Relaxed structures from a DFT study of the reaction Se-Se + H2S → Se-SH + H-Se of one molecule with one Se-Se bond in amorphous GeSe2

They can include metastable forms, forms that only their symmetry keeps from distorting, and reference structures, such as a clean host or a free molecule. Many lattices were held, and may come from another functional. Learned potentials proposed many of the starting structures, and made any amorphous part.

A cell of the film with the gas or its products, at a minimum along the reaction's path (34 Ge, 2 H, 1 S and 68 Se atoms), relaxed in r2SCAN+rVV10:
105
Lattice="14.2692 0.4928 0.2556 0.4714 14.204 0.0246 0.2429 0.0458 15.202" pbc="T T T"
Se 6.745 6.19 0.245
Ge 5.191 4.43 0.256
Se 3.016 5.32 0.412
Se 10.637 5.407 0.374
Ge 3.236 9.137 0.789
Se 5.461 10.28 0.766
Se 1.685 11.31 0.885
Se 9.354 11.585 0.878
Ge 3.445 13.172 0.956
Se 1.456 0.812 1.475
Se 12.161 9.214 1.623
Ge 10.595 13.483 1.636
Ge 7.982 2.576 1.828
Se 5.581 3.035 2.242
Se 8.794 8.035 2.186
Ge 10.094 9.99 2.451
Se 0.506 6.441 2.592
Se 8.278 0.429 2.724
Se 12.614 13.268 2.908
Ge 4.941 10.762 2.969
Se 8.826 4.356 3.165
Se 4.242 13.014 3.226
Se 3.264 9.131 3.335
Se 5.279 6.916 3.449
Ge 13.079 8.386 3.643
Ge 6.525 4.812 3.824
Ge 7.211 8.285 3.92
Se 3.099 4.55 4.278
Se 6.78 10.533 4.464
Se 10.037 10.902 4.633
Ge 0.953 5.38 4.681
Se 14.109 10.226 4.698
Ge 12.251 11.676 4.661
Se 11.117 1.393 5.084
Se 11.413 7.439 5.058
Se 1.027 13.716 5.287
Se 13.543 4.298 5.507
Se 6.238 3.493 5.799
Se 8.155 7.264 5.869
Ge 3.965 3.939 6.432
Se 10.078 2.986 6.538
Se 0.705 6.882 6.503
Se 4.509 8.22 6.534
Se 4.389 12.056 6.484
Ge 12.843 6.31 6.595
Ge 13.176 14.55 6.556
Se 2.498 2.132 6.759
Se 12.25 12.379 6.932
Ge 2.158 12.564 7.055
Ge 6.713 8.297 7.44
Se 1.431 10.358 7.541
Se 5.653 0.821 7.625
Ge 3.803 10.11 7.748
Se 7.269 10.562 7.986
S 8.289 4.816 8.237
Se 9.548 13.808 8.286
Se 4.118 5.315 8.366
Ge 10.326 1.632 8.487
Ge 3.496 1.049 8.604
Se 11.613 6.101 8.599
Se 12.675 1.29 8.685
H 7.33 4.015 8.743
Ge 12.69 9.93 8.777
Se 0.569 3.87 9.012
Se 2.295 13.661 9.171
Ge 7.168 0.407 9.405
H 8.97 4.823 9.4
Se 6.899 7.416 9.636
Se 10.386 9.798 9.683
Ge 2.725 4.222 9.976
Ge 6.478 9.726 10.089
Se 4.136 10.179 10.087
Ge 13.339 5.907 10.261
Se 13.295 11.834 10.302
Se 14.145 8.165 10.526
Se 6.283 13.062 10.554
Se 3.685 2.162 10.686
Se 9.931 2.504 10.656
Se 7.591 2.269 10.851
Ge 11.244 11.266 11.254
Se 2.866 5.659 11.855
Se 12.371 4.66 12.012
Se 9.971 13.125 12.068
Se 8.871 5.711 12.221
Se 7.505 10.03 12.221
Ge 7.723 12.412 12.345
Se 1.619 9.569 12.477
Se 10.117 7.706 12.71
Ge 13.785 9.028 12.776
Se 0.933 13.54 12.966
Se 4.266 11.447 13.099
Se 0.864 3.01 13.416
Se 11.797 10.15 13.362
Ge 2.978 4.035 13.629
Ge 11.857 6.345 13.616
Se 5.13 2.941 13.692
Ge 2.008 11.556 13.712
Ge 4.675 13.784 13.757
Se 13.933 7.255 14.319
Se 7.091 13.455 14.334
Ge 8.806 5.025 14.484
Ge 0.497 0.989 14.679
Se 8.472 2.672 14.668
Se 11.693 14.37 14.782
Se 12.445 2.076 15.348

A cell of the film with the gas or its products, at a minimum along the reaction's path (34 Ge, 2 H, 1 S and 68 Se atoms), relaxed in r2SCAN+rVV10:
105
Lattice="14.2692 0.4928 0.2556 0.4714 14.204 0.0246 0.2429 0.0458 15.202" pbc="T T T"
Ge 5.228 4.47 0.149
Se 6.797 6.208 0.189
Se 12.287 1.968 0.323
Se 3.071 5.395 0.339
Se 10.71 5.454 0.413
Ge 3.177 9.087 0.829
Se 5.455 10.139 0.78
Se 9.303 11.535 0.843
Se 1.721 11.327 0.884
Ge 3.536 13.132 0.984
Se 1.595 0.798 1.545
Ge 10.556 13.441 1.589
Ge 7.959 2.548 1.738
Se 12.117 9.273 1.655
Se 5.543 2.996 2.1
Se 8.807 7.93 2.24
Ge 10.011 9.953 2.451
Se 8.213 0.394 2.621
Se 0.432 6.44 2.589
Ge 4.939 10.624 2.984
Se 12.523 13.288 2.958
Se 8.752 4.291 3.16
Se 4.377 12.925 3.233
Se 3.186 9.102 3.361
Se 5.296 6.747 3.487
Ge 13.018 8.389 3.662
Ge 6.444 4.638 3.802
Ge 7.228 8.087 3.991
Se 2.989 4.496 4.253
Se 6.756 10.333 4.514
Se 9.903 10.907 4.607
Ge 0.856 5.367 4.68
Se 14.019 10.24 4.739
Ge 12.124 11.639 4.659
Se 11.142 1.453 5.017
Se 11.333 7.459 5.064
Se 0.983 13.428 5.121
Se 13.418 4.328 5.547
Se 6.08 3.259 5.719
Se 8.14 7.069 5.987
Ge 3.813 3.772 6.379
Se 4.367 11.925 6.397
Ge 13.186 14.458 6.434
Se 10.387 3.133 6.523
Se 0.638 6.906 6.475
Ge 12.758 6.357 6.629
Se 4.514 8.09 6.639
Se 2.251 2.05 6.725
Ge 2.119 12.376 6.945
Se 11.998 12.435 6.891
Ge 6.724 8.216 7.498
Se 1.474 10.171 7.543
Se 5.429 0.722 7.576
Ge 3.853 10.039 7.778
Se 7.331 10.495 7.919
H 6.825 4.343 8.193
Se 4.055 5.094 8.346
Se 9.391 14.161 8.33
Se 12.79 1.171 8.539
Ge 10.483 1.751 8.477
Ge 3.273 0.965 8.56
Se 11.502 6.274 8.646
Ge 12.69 10.154 8.713
S 7.92 4.084 8.947
Se 0.387 3.981 8.951
Se 2.17 13.469 9.06
Ge 6.968 0.804 9.392
Se 6.938 7.414 9.723
Se 10.411 9.991 9.704
H 11.053 3.923 9.983
Ge 2.546 4.136 9.95
Ge 6.584 9.762 10.077
Se 4.259 10.266 10.103
Ge 13.287 6.081 10.274
Se 13.362 11.973 10.299
Se 6.867 2.924 10.488
Se 14.156 8.3 10.499
Se 10.48 2.722 10.617
Se 6.326 13.296 10.606
Se 3.192 1.981 10.703
Ge 11.321 11.421 11.273
Se 2.761 5.623 11.785
Se 10.052 13.3 12.075
Se 12.586 4.87 12.158
Se 9.037 5.784 12.207
Se 7.615 10.184 12.182
Ge 7.803 12.577 12.323
Se 1.689 9.657 12.41
Se 10.186 7.822 12.761
Ge 13.837 9.163 12.755
Se 1.037 13.589 13.005
Se 4.36 11.462 13.116
Se 11.875 10.318 13.38
Se 0.858 3.013 13.553
Se 5.114 2.964 13.608
Ge 2.967 4.062 13.601
Ge 11.944 6.524 13.723
Ge 2.099 11.583 13.715
Ge 4.75 13.794 13.794
Se 14.003 7.486 14.404
Se 7.166 13.48 14.382
Ge 8.906 5.076 14.46
Se 8.548 2.72 14.596
Ge 0.581 0.962 14.783
Se 11.741 14.389 14.79

A cell of the film after the reaction (34 Ge, 2 H, 1 S and 68 Se atoms), relaxed in r2SCAN+rVV10:
105
Lattice="14.2692 0.4928 0.2556 0.4714 14.204 0.0246 0.2429 0.0458 15.202" pbc="T T T"
Ge 5.232 4.465 0.151
Se 6.799 6.205 0.19
Se 12.281 1.972 0.307
Se 3.075 5.394 0.335
Se 10.713 5.458 0.419
Ge 3.174 9.082 0.831
Se 5.45 10.137 0.783
Se 9.304 11.538 0.849
Se 1.717 11.318 0.882
Ge 3.528 13.127 0.983
Se 1.579 0.784 1.549
Ge 10.555 13.444 1.597
Ge 7.961 2.549 1.748
Se 12.114 9.268 1.657
Se 5.548 3.003 2.11
Se 8.806 7.934 2.247
Ge 10.012 9.956 2.456
Se 8.212 0.394 2.632
Se 0.421 6.429 2.592
Ge 4.935 10.625 2.987
Se 12.523 13.292 2.964
Se 8.761 4.293 3.164
Se 4.367 12.924 3.232
Se 3.185 9.098 3.363
Se 5.295 6.76 3.487
Ge 13.012 8.383 3.666
Ge 6.454 4.655 3.803
Ge 7.227 8.099 3.995
Se 2.993 4.512 4.251
Se 6.756 10.345 4.515
Se 9.907 10.906 4.613
Ge 0.853 5.362 4.684
Se 14.018 10.234 4.738
Ge 12.128 11.639 4.661
Se 11.128 1.458 5.024
Se 11.328 7.456 5.073
Se 0.978 13.441 5.107
Se 13.415 4.322 5.548
Se 6.091 3.273 5.718
Se 8.134 7.079 5.992
Ge 3.824 3.785 6.373
Se 4.359 11.929 6.378
Ge 13.184 14.466 6.429
Se 10.386 3.138 6.537
Se 0.635 6.9 6.481
Ge 12.756 6.35 6.633
Se 4.506 8.1 6.641
Se 2.265 2.061 6.71
Ge 2.114 12.387 6.929
Se 12.01 12.435 6.893
Ge 6.715 8.227 7.499
Se 1.465 10.185 7.534
Se 5.441 0.71 7.557
Ge 3.843 10.053 7.774
Se 7.325 10.505 7.918
H 6.869 4.349 8.166
Se 4.058 5.104 8.342
Se 9.399 14.156 8.327
Ge 3.287 0.969 8.539
Se 12.797 1.175 8.537
Ge 10.489 1.748 8.483
Se 11.502 6.256 8.651
Ge 12.68 10.138 8.72
S 7.947 4.092 8.945
Se 0.395 3.969 8.958
Se 2.174 13.485 9.041
Ge 6.973 0.807 9.378
Se 6.921 7.427 9.725
Se 10.4 9.989 9.706
Ge 2.558 4.131 9.946
H 11.029 3.912 10.029
Ge 6.572 9.777 10.075
Se 4.251 10.296 10.099
Ge 13.291 6.069 10.277
Se 13.355 11.964 10.298
Se 6.863 2.933 10.466
Se 14.151 8.293 10.496
Se 10.483 2.687 10.64
Se 6.326 13.31 10.604
Se 3.22 1.977 10.688
Ge 11.313 11.419 11.274
Se 2.773 5.613 11.785
Se 10.049 13.3 12.076
Se 12.595 4.864 12.166
Se 9.041 5.767 12.21
Se 7.608 10.191 12.179
Ge 7.799 12.584 12.322
Se 1.685 9.653 12.404
Se 10.186 7.81 12.752
Ge 13.833 9.161 12.751
Se 1.028 13.579 13.006
Se 4.36 11.452 13.119
Se 11.869 10.312 13.378
Se 0.863 3.007 13.552
Se 5.12 2.953 13.615
Ge 2.975 4.053 13.601
Ge 11.944 6.521 13.725
Ge 2.094 11.575 13.714
Ge 4.745 13.786 13.791
Se 14.003 7.488 14.402
Se 7.161 13.483 14.382
Ge 8.91 5.072 14.468
Se 8.556 2.716 14.608
Ge 0.575 0.956 14.78
Se 11.737 14.382 14.795

A cell of the film after the gas was taken out (34 Ge and 68 Se atoms), relaxed in r2SCAN+rVV10:
102
Lattice="14.2692 0.4928 0.2556 0.4714 14.204 0.0246 0.2429 0.0458 15.202" pbc="T T T"
Ge 5.177 4.422 0.279
Se 6.729 6.182 0.281
Se 2.994 5.29 0.413
Se 10.636 5.402 0.394
Ge 3.234 9.097 0.794
Se 5.477 10.208 0.757
Se 1.717 11.297 0.867
Se 9.371 11.575 0.905
Ge 3.496 13.139 0.94
Se 1.522 0.793 1.459
Se 12.192 9.236 1.666
Ge 10.596 13.483 1.676
Ge 7.963 2.563 1.824
Se 8.831 7.999 2.202
Se 5.569 3.01 2.27
Ge 10.105 9.973 2.473
Se 0.527 6.465 2.63
Se 8.242 0.412 2.714
Ge 4.96 10.696 2.96
Se 12.582 13.337 3.023
Se 8.814 4.337 3.17
Se 4.31 12.971 3.202
Se 3.253 9.11 3.33
Se 5.324 6.83 3.492
Ge 13.095 8.396 3.69
Ge 6.533 4.74 3.887
Ge 7.252 8.202 3.945
Se 3.102 4.541 4.292
Se 6.797 10.456 4.47
Ge 0.955 5.372 4.707
Se 14.116 10.25 4.743
Se 10.026 10.883 4.654
Ge 12.235 11.667 4.716
Se 11.066 1.42 5.093
Se 11.421 7.45 5.092
Se 0.966 13.667 5.337
Se 13.536 4.289 5.498
Se 6.249 3.477 5.894
Se 8.189 7.19 5.917
Se 4.323 11.988 6.418
Se 10.23 3.133 6.501
Ge 3.949 3.914 6.45
Se 0.692 6.848 6.547
Se 4.513 8.178 6.519
Ge 12.829 6.279 6.622
Ge 13.116 14.545 6.604
Se 2.43 2.14 6.751
Se 12.149 12.395 6.976
Ge 2.119 12.499 7.084
Ge 6.713 8.252 7.426
Se 5.534 0.672 7.528
Se 1.44 10.286 7.612
Ge 3.821 10.066 7.749
Se 7.306 10.515 7.935
Se 9.493 14.001 8.255
Se 4.041 5.338 8.352
Ge 10.302 1.797 8.468
Ge 3.434 1.017 8.569
Se 11.563 6.04 8.607
Se 12.623 1.324 8.719
Ge 12.688 9.961 8.773
Se 0.527 3.828 9.045
Se 2.265 13.617 9.186
Ge 7.089 0.607 9.316
Se 6.906 7.364 9.617
Se 10.399 9.854 9.711
Ge 2.696 4.207 9.969
Ge 6.556 9.704 10.059
Se 4.218 10.177 10.08
Se 7.357 2.806 10.212
Ge 13.289 5.872 10.274
Se 13.358 11.82 10.32
Se 9.702 2.889 10.471
Se 14.113 8.128 10.52
Se 6.362 13.162 10.539
Se 3.724 2.157 10.627
Ge 11.299 11.296 11.28
Se 2.866 5.628 11.858
Se 12.338 4.638 12.047
Se 10.045 13.183 12.053
Se 7.574 10.076 12.183
Se 8.858 5.764 12.252
Ge 7.793 12.469 12.307
Se 1.659 9.529 12.466
Se 10.137 7.734 12.746
Ge 13.81 9.014 12.769
Se 0.959 13.508 12.96
Se 4.309 11.423 13.079
Se 0.879 2.97 13.405
Se 11.847 10.174 13.384
Ge 2.987 4 13.626
Ge 11.859 6.344 13.638
Se 5.148 2.93 13.71
Ge 2.051 11.524 13.694
Ge 4.724 13.757 13.745
Se 13.94 7.246 14.325
Se 7.139 13.425 14.333
Ge 8.799 5.043 14.505
Ge 0.537 0.953 14.677
Se 8.476 2.682 14.671
Se 11.716 14.362 14.828
Se 12.495 2.052 15.39

A cell of the film with the gas or its products, at a minimum along the reaction's path (34 Ge, 2 H, 1 S and 68 Se atoms), relaxed in r2SCAN+rVV10:
105
Lattice="14.85 -0.4396 0.6758 -0.4417 14.331 0.0771 0.707 0.0677 14.2996" pbc="T T T"
Se 2.843 4 0.849
Se 6.688 3.315 0.947
Se 13.389 6.15 0.947
Se 0.211 9.848 0.972
Ge 4.425 2.169 1.339
Se 10.299 3.352 1.523
Ge 12.912 8.413 1.488
Se 8.482 9.703 2.166
Ge 12.21 4.59 2.322
Se 3.475 13.255 2.403
Ge 13.076 1.151 2.574
Se 6.215 6.885 2.619
Ge 8.678 7.241 2.838
Ge 5.544 11.793 2.753
Se 14.086 3.266 2.88
Ge 6.206 4.572 2.916
Se 3.074 8.489 2.938
Ge 0.781 9.039 3.115
Se 10.807 0.878 3.281
Se 1.473 1.569 3.509
Se 11.694 8.938 3.451
Se 14.601 -0.374 3.651
Se 3.969 4.109 3.695
Se 6.674 13.877 3.686
Se 10.58 12.928 4.114
Se 7.823 3.689 4.399
Se 11.169 5.187 4.386
Se 14.687 6.574 4.627
Se 0.523 10.774 4.72
Ge 12.413 7.142 4.806
Ge 8.441 13.22 5.107
Se 3.248 8.021 5.234
Se 4.237 11.843 5.24
Se 8.055 7.562 5.508
Ge 0.969 2.012 5.833
Ge 2.537 10.224 5.855
Ge 4.275 3.593 5.988
Se 8.187 11.066 6.047
Ge 7.54 5.27 6.115
Se 5.198 1.58 6.643
Se 13.471 2.01 6.613
Se 9.296 0.596 6.675
Se 2.007 3.96 6.709
Ge 5.993 11.277 6.844
Se 1.285 14.272 6.824
Se 11.895 7.99 6.959
Se 5.386 5.425 7.079
Ge 9.673 7.254 7.286
Se 5.444 9.081 7.482
Se 9.326 4.927 7.637
Se 0.683 7.464 8.066
Se 2.162 11.021 8.057
Se 12.522 12.97 8.233
Se 5.594 13.097 8.28
S 12.697 4.843 8.458
Ge 8.053 -0.042 8.593
Ge 13.129 0.928 8.69
Ge 5.134 2.612 8.935
Ge 1.528 0.345 9.059
Ge 0.528 9.613 9.08
H 12.341 5.877 9.246
Se 9.165 8.592 9.19
H 12.719 3.995 9.505
Se 11.17 1.788 9.709
Se 3.995 6.915 9.745
Se 13.052 9.783 9.735
Se 7.326 1.841 9.798
Ge 5.694 8.576 9.794
Se 3.73 0.429 10.05
Se 0.514 6.113 9.981
Se 7.58 7.176 10.178
Se 14.815 1.593 10.263
Ge 13.165 12.075 10.297
Se 8.674 12.847 10.27
Se 0.523 12.797 10.443
Se 5.66 10.73 10.693
Ge 2.178 7.401 11.138
Ge 10.691 -0.041 11.172
Se 1.255 9.546 11.332
Se 12.008 7.16 11.417
Se 2.358 3.502 11.553
Se 9.111 4.293 11.912
Se 5.862 4.517 11.883
Se 11.943 12.902 12.138
Ge 3.255 1.429 12.219
Se 9.357 9.84 12.465
Se 12.871 3.786 12.629
Ge 11.06 5.331 12.605
Ge 3.814 4.786 12.969
Ge 5.454 10.688 13.056
Se 9.938 0.897 13.244
Se 5.445 1.035 13.199
Ge 11.118 8.456 13.188
Se 3.31 11.654 13.164
Se 2.739 6.887 13.352
Ge 7.533 5.431 13.483
Se 2.043 0.298 13.916
Ge 11.873 2.118 13.987
Se 6 8.647 14.122
Se 12.713 9.917 14.141
Se 7.086 12.105 14.12
Se 13.693 0.692 14.543
Ge 8.049 9.89 14.453
Ge 3.714 13.573 14.45
Se 10.524 6.634 14.594

A cell of the film with the gas or its products, at a minimum along the reaction's path (34 Ge, 2 H, 1 S and 68 Se atoms), relaxed in r2SCAN+rVV10:
105
Lattice="14.85 -0.4396 0.6758 -0.4417 14.331 0.0771 0.707 0.0677 14.2996" pbc="T T T"
Se 2.848 4.047 0.862
Se 13.392 6.153 0.927
Se 0.235 9.848 0.947
Se 6.677 3.32 0.962
Ge 4.404 2.193 1.349
Se 10.294 3.357 1.543
Ge 12.931 8.422 1.467
Se 8.476 9.727 2.188
Ge 12.213 4.601 2.314
Se 3.468 13.264 2.404
Ge 13.076 1.16 2.592
Se 6.23 6.9 2.634
Ge 5.534 11.799 2.765
Se 14.09 3.276 2.867
Ge 6.212 4.588 2.928
Ge 8.691 7.266 2.855
Se 3.094 8.493 2.943
Ge 0.8 9.044 3.093
Se 10.812 0.899 3.325
Se 11.715 8.962 3.427
Se 1.478 1.603 3.524
Se 14.61 -0.35 3.678
Se 3.973 4.136 3.711
Se 6.67 13.885 3.687
Se 10.58 12.945 4.147
Se 7.829 3.692 4.404
Se 11.184 5.21 4.381
Se 14.694 6.582 4.594
Se 0.521 10.78 4.693
Ge 12.426 7.171 4.786
Ge 8.427 13.23 5.117
Se 3.235 8.027 5.242
Se 4.226 11.853 5.249
Se 8.085 7.566 5.536
Ge 0.98 2.053 5.848
Ge 2.523 10.232 5.848
Ge 4.292 3.617 6
Ge 7.577 5.269 6.129
Se 8.171 11.079 6.061
Se 13.47 2.032 6.62
Se 9.273 0.604 6.69
Se 5.191 1.594 6.658
Se 2.023 3.991 6.737
Se 1.274 14.306 6.834
Se 11.931 8.005 6.944
Ge 5.978 11.288 6.859
Se 5.421 5.433 7.095
Ge 9.718 7.251 7.298
Se 5.434 9.088 7.484
Se 9.369 4.924 7.65
H 12.872 4.332 7.855
Se 2.135 11.029 8.044
Se 0.683 7.447 8.086
Se 12.522 12.989 8.233
Se 5.574 13.105 8.301
Ge 8.033 -0.033 8.611
Ge 13.127 0.945 8.705
Ge 5.132 2.638 8.947
S 12.471 5.089 8.901
Ge 1.52 0.375 9.072
Ge 0.509 9.612 9.07
Se 9.192 8.597 9.191
Se 11.143 1.77 9.705
H 12.294 4.003 9.685
Se 4.003 6.911 9.741
Se 13.035 9.794 9.745
Se 7.319 1.856 9.815
Ge 5.71 8.565 9.79
Se 0.5 6.138 10.027
Se 3.718 0.463 10.065
Se 7.606 7.174 10.168
Se 14.807 1.625 10.274
Ge 13.167 12.088 10.295
Se 8.655 12.849 10.287
Se 0.523 12.814 10.44
Se 5.65 10.716 10.694
Ge 2.195 7.425 11.137
Ge 10.678 -0.049 11.193
Se 1.267 9.57 11.314
Se 11.978 7.168 11.412
Se 2.343 3.535 11.575
Se 9.109 4.286 11.932
Se 5.86 4.529 11.888
Se 11.95 12.912 12.142
Ge 3.241 1.461 12.236
Se 9.357 9.85 12.486
Ge 11.053 5.341 12.618
Se 12.858 3.78 12.65
Ge 3.815 4.821 12.976
Ge 5.455 10.693 13.058
Se 3.317 11.68 13.147
Se 5.434 1.065 13.21
Ge 11.118 8.455 13.194
Se 9.928 0.891 13.264
Se 2.764 6.935 13.354
Ge 7.532 5.433 13.492
Se 2.035 0.314 13.925
Ge 11.86 2.117 14.01
Se 6 8.657 14.136
Se 12.72 9.923 14.129
Se 7.08 12.113 14.127
Ge 8.048 9.905 14.472
Ge 3.71 13.591 14.451
Se 13.669 0.675 14.568
Se 10.517 6.641 14.609

A cell of the film with the gas or its products, at a minimum along the reaction's path (34 Ge, 2 H, 1 S and 68 Se atoms), relaxed in r2SCAN+rVV10:
105
Lattice="14.85 -0.4396 0.6758 -0.4417 14.331 0.0771 0.707 0.0677 14.2996" pbc="T T T"
Se 6.656 3.329 0.927
Se 2.916 4.261 0.854
Se 13.39 6.149 0.914
Se 0.202 9.87 0.906
Ge 4.338 2.279 1.313
Ge 12.916 8.413 1.472
Se 10.282 3.312 1.586
Se 8.483 9.735 2.135
Ge 12.234 4.555 2.279
Se 3.544 13.349 2.372
Ge 13.116 1.132 2.592
Se 6.278 6.914 2.643
Se 14.15 3.251 2.725
Ge 8.734 7.288 2.816
Ge 5.566 11.833 2.764
Ge 6.245 4.597 2.908
Se 3.096 8.589 2.871
Ge 0.806 9.116 3.064
Se 10.915 0.968 3.505
Se 1.52 1.627 3.519
Se 11.717 8.931 3.455
Se 6.775 13.914 3.603
Se 14.689 -0.357 3.652
Se 4.007 4.168 3.697
Se 10.691 13.023 4.338
Se 7.86 3.668 4.373
Se 11.256 5.152 4.375
Se 14.761 6.622 4.57
Se 0.536 10.859 4.649
Ge 12.479 7.125 4.774
Ge 8.457 13.273 5.126
Se 3.308 8.173 5.173
Se 4.28 11.963 5.182
Se 8.213 7.522 5.562
Ge 0.994 2.055 5.842
Ge 2.553 10.363 5.817
Ge 4.305 3.626 5.984
Ge 7.643 5.235 6.109
Se 8.175 11.132 6.076
Se 5.182 1.598 6.648
Se 13.479 2.014 6.57
Se 9.19 0.675 6.698
Se 2.028 4.032 6.682
Ge 5.969 11.346 6.834
Se 1.281 14.307 6.825
Se 12.009 7.954 6.963
Se 5.483 5.432 7.06
Se 5.517 9.089 7.349
Ge 9.786 7.166 7.357
Se 9.409 4.836 7.658
H 13.026 3.962 7.999
Se 2.169 11.069 8.016
Se 12.502 13.011 8.223
Se 5.527 13.097 8.341
Ge 7.981 -0.016 8.615
Ge 13.11 0.958 8.681
Ge 0.473 9.397 8.716
Se 14.07 6.392 8.84
Ge 5.097 2.648 8.935
S 12.534 4.761 8.986
Ge 1.487 0.378 9.059
Se 9.179 8.481 9.249
Se 3.774 6.956 9.46
Ge 5.631 8.504 9.649
Se 11.155 1.819 9.711
Se 12.979 9.814 9.744
Se 7.274 1.872 9.825
Se 3.695 0.49 10.046
Se 0.472 5.963 10.116
Se 7.502 7.085 10.121
Se 14.812 1.672 10.211
Ge 13.132 12.07 10.28
Se 8.629 12.865 10.257
Se 0.488 12.842 10.431
Se 5.481 10.618 10.624
Ge 2.191 7.617 11.035
Se 1.105 9.621 11.116
Ge 10.656 -0.028 11.158
Se 11.958 7.087 11.425
Se 2.253 3.53 11.673
H 14.276 6.111 11.697
Se 5.807 4.63 11.786
Se 9.051 4.283 11.879
Se 11.902 12.925 12.124
Ge 3.234 1.461 12.221
Se 9.338 9.731 12.445
Ge 11.022 5.242 12.62
Se 12.804 3.666 12.692
Ge 3.788 4.885 12.919
Ge 5.422 10.649 13.005
Se 3.308 11.694 13.13
Se 9.854 0.888 13.231
Se 5.429 1.111 13.181
Se 2.733 7.016 13.221
Ge 11.096 8.375 13.22
Ge 7.496 5.452 13.447
Se 2.046 0.329 13.928
Se 7.086 12.074 13.988
Ge 11.794 2.026 14.061
Se 5.978 8.634 14.12
Se 12.666 9.879 14.13
Ge 8.029 9.883 14.427
Ge 3.732 13.61 14.425
Se 13.563 0.532 14.614
Se 10.501 6.547 14.623

A cell of the film after the reaction (34 Ge, 2 H, 1 S and 68 Se atoms), relaxed in r2SCAN+rVV10:
105
Lattice="14.85 -0.4396 0.6758 -0.4417 14.331 0.0771 0.707 0.0677 14.2996" pbc="T T T"
Se 13.383 6.122 0.845
Se 2.942 4.021 0.927
Se 0.18 9.886 0.857
Se 6.697 3.174 0.99
Ge 12.908 8.396 1.344
Ge 4.418 2.078 1.395
Se 10.277 3.365 1.591
Se 8.486 9.649 2.097
Ge 12.225 4.603 2.294
Se 3.406 13.114 2.459
Se 6.251 6.792 2.567
Ge 13.06 1.159 2.681
Ge 8.71 7.197 2.758
Se 3.067 8.511 2.8
Se 14.097 3.276 2.859
Ge 6.253 4.487 2.933
Ge 5.501 11.728 2.862
Ge 0.778 9.084 2.995
Se 11.656 8.983 3.267
Se 10.803 0.946 3.451
Se 1.472 1.603 3.614
Se 6.613 13.853 3.723
Se 14.581 -0.333 3.804
Se 4.033 4.089 3.781
Se 10.547 12.964 4.183
Se 7.882 3.62 4.43
Se 11.204 5.251 4.364
Se 14.635 6.64 4.493
Se 0.547 10.816 4.606
Ge 12.376 7.266 4.698
Se 3.255 8 5.083
Ge 8.387 13.224 5.145
Se 4.185 11.827 5.304
Se 8.008 7.541 5.418
Ge 2.483 10.153 5.809
Ge 1.004 2.058 5.945
Se 8.143 11.051 6.045
Ge 4.365 3.566 6.067
Ge 7.65 5.242 6.11
Se 9.236 0.582 6.732
Se 5.188 1.509 6.713
Se 13.524 2.135 6.758
Se 2.096 4.004 6.779
Se 11.785 8.286 6.779
Ge 5.96 11.24 6.878
Se 1.28 14.297 6.923
Se 5.574 5.297 7.244
Ge 9.623 7.414 7.214
Se 5.428 9.011 7.407
Se 0.409 7.587 7.462
Se 9.484 5.071 7.623
H 12.792 6.154 7.672
Se 2.073 10.723 8.076
Se 12.513 13.04 8.262
Se 5.563 13.027 8.356
S 13.739 5.615 8.482
Ge 8.01 -0.079 8.652
Ge 13.145 0.985 8.79
Ge 5.082 2.533 9.017
Ge 0.258 9.424 8.99
Ge 1.526 0.312 9.17
Se 9.026 8.674 9.152
H 1.342 5.19 9.481
Se 3.767 6.905 9.54
Ge 5.595 8.449 9.714
Se 12.844 9.802 9.737
Se 11.164 1.843 9.754
Se 7.276 1.775 9.892
Se 7.547 7.13 10.122
Se 3.725 0.371 10.155
Ge 13.139 12.085 10.306
Se 8.701 12.832 10.293
Se 14.83 1.568 10.396
Se 0.513 12.688 10.432
Se 5.501 10.587 10.644
Se 0.577 5.666 10.651
Ge 10.675 -0.008 11.206
Se 11.921 6.993 11.248
Ge 2.171 7.335 11.193
Se 0.945 9.329 11.287
Se 2.271 3.423 11.776
Se 5.818 4.505 11.85
Se 9.051 4.192 11.883
Se 11.958 12.96 12.155
Ge 3.309 1.376 12.362
Se 9.369 9.82 12.383
Ge 11.018 5.212 12.558
Se 12.809 3.652 12.702
Ge 3.819 4.776 13.024
Ge 11.109 8.356 13.015
Ge 5.429 10.556 13.021
Se 3.295 11.539 13.157
Se 9.88 0.833 13.31
Se 5.492 0.866 13.316
Se 2.953 6.991 13.375
Ge 7.513 5.306 13.492
Se 2.046 0.177 13.984
Se 6.058 8.515 14.046
Se 12.693 9.842 13.963
Ge 11.802 2.038 14.1
Se 7.045 11.998 14.058
Ge 8.063 9.821 14.38
Se 10.497 6.598 14.49
Ge 3.688 13.425 14.502
Se 13.602 0.589 14.684
